GW (G0W0 from r2SCAN) predicts that Ga8NP7 (P-4m2) (on the lattice of Al8NP7) has a calculated smallest direct gap of 1.464 eV.
TPSSh predicts that Li2ScBiTe4 (P2/m) has a calculated smallest direct gap of 2.014 eV.